Simulation summary

When Mo5B6 [Cmmm] (+1% biaxial strain in the (010) plane) is calculated with DFT-PBEsol, the average volume per atom is 9.8 A^3/atom.